AuCoF$_6$, neutral vacancy on the F sublattice ($\mathrm{V_{F}}$) (site 2 of 3) in a sheet, 32-atom cell
functional: r2SCAN
vertical distance between the top and bottom atoms: 3.862 Å
mean outward displacement of first-shell atoms from the defect site: -0.042 Å
maximum host-atom displacement: 1.835 Å

NiSe$_2$, neutral Ni-on-Se antisite defect ($\mathrm{Ni_{Se}}$) in a sheet, 36-atom cell
functional: HSE06
vertical distance between the top and bottom atoms: 2.743 Å
mean outward displacement of first-shell atoms from the defect site: 0.381 Å
maximum host-atom displacement: 0.384 Å

Hf2PtSe4Te2, neutral Te vacancy (next to 3 Hf) in a sheet, 27-atom cell
functional: HSE06
vertical distance between the top and bottom atoms: 3.607 Å
mean outward displacement of first-shell atoms from the defect site: 0.342 Å
maximum host-atom displacement: 0.654 Å

Ta2W2MoS10, neutral Ta-on-W antisite (site 1 of 2) in a sheet, 30-atom cell
functional: r2SCAN
vertical distance between the top and bottom atoms: 3.148 Å
mean outward displacement of first-shell atoms from the defect site: 0.030 Å
maximum host-atom displacement: 0.078 Å

PdSeO$_3$, neutral Pd-on-Se antisite defect ($\mathrm{Pd_{Se}}$) in a sheet, 40-atom cell
functional: r2SCAN
vertical distance between the top and bottom atoms: 4.425 Å
mean outward displacement of first-shell atoms from the defect site: 0.229 Å
maximum host-atom displacement: 0.574 Å

MnTa$_2$F$_{12}$, neutral vacancy on the F sublattice ($\mathrm{V_{F}}$) (site 6 of 6) in a sheet, 30-atom cell
functional: r2SCAN
vertical distance between the top and bottom atoms: 7.741 Å
mean outward displacement of first-shell atoms from the defect site: 0.009 Å
maximum host-atom displacement: 1.671 Å

Bi$_2$Te$_3$, neutral vacancy on the Te sublattice ($\mathrm{V_{Te}}$) (site 3 of 3) in a sheet, 30-atom cell
functional: r2SCAN
vertical distance between the top and bottom atoms: 6.567 Å
mean outward displacement of first-shell atoms from the defect site: -0.135 Å
maximum host-atom displacement: 0.243 Å

Hf3PtS8, neutral S vacancy (site 4 of 4) in a sheet, 36-atom cell
functional: r2SCAN
vertical distance between the top and bottom atoms: 3.317 Å
mean outward displacement of first-shell atoms from the defect site: 0.106 Å
maximum host-atom displacement: 0.447 Å

Ni$_5$SiSe$_2$, neutral vacancy on the Se sublattice ($\mathrm{V_{Se}}$) in a sheet, 32-atom cell
functional: r2SCAN
vertical distance between the top and bottom atoms: 6.326 Å
mean outward displacement of first-shell atoms from the defect site: -0.008 Å
maximum host-atom displacement: 0.039 Å

In$_2$S$_2$Se, Se-site Sb ($\mathrm{Sb_{Se}}$) in a sheet, 11.1% Sb
functional: r2SCAN
vertical distance between the top and bottom atoms: 6.442 Å
average nearest-neighbor distance at the 6-coordinate dopant site: 3.043 Å
change in the in-plane area per atom: 0.091 %

ZrSeTe, neutral vacancy on the Te sublattice ($\mathrm{V_{Te}}$) in a sheet, 36-atom cell
functional: r2SCAN
vertical distance between the top and bottom atoms: 3.678 Å
mean outward displacement of first-shell atoms from the defect site: 0.412 Å
maximum host-atom displacement: 0.438 Å

Sb$_4$STe$_5$, neutral Sb-on-Te antisite defect ($\mathrm{Sb_{Te}}$) (site 2 of 3) in a sheet, 40-atom cell
functional: PBEsol
vertical distance between the top and bottom atoms: 7.385 Å
mean outward displacement of first-shell atoms from the defect site: -0.081 Å
maximum host-atom displacement: 0.096 Å

TaSnPtS$_6$, neutral vacancy on the S sublattice ($\mathrm{V_{S}}$) (next to 1 Ta) in a sheet, 27-atom cell
functional: PBEsol
vertical distance between the top and bottom atoms: 3.093 Å
mean outward displacement of first-shell atoms from the defect site: 0.599 Å
maximum host-atom displacement: 0.603 Å

Pt$_4$S$_3$Se$_5$, Pt-site Bi ($\mathrm{Bi_{Pt}}$) (site 4 of 4) in a sheet, 12.5% Bi
functional: r2SCAN
vertical distance between the top and bottom atoms: 2.972 Å
average nearest-neighbor distance at the 6-coordinate dopant site: 2.776 Å
change in the in-plane area per atom: 1.919 %

Mo$_5$S$_7$SeTe$_2$, Te-site I ($\mathrm{I_{Te}}$) (site 2 of 2) in a sheet, 16.7% I
functional: r2SCAN
vertical distance between the top and bottom atoms: 4.310 Å
average nearest-neighbor distance at the 3-coordinate dopant site: 2.912 Å
change in the in-plane area per atom: 0.064 %

GaAlSe3, neutral Ga vacancy in a sheet, 30-atom cell
functional: r2SCAN
vertical distance between the top and bottom atoms: 8.960 Å
mean outward displacement of first-shell atoms from the defect site: -0.047 Å
maximum host-atom displacement: 2.171 Å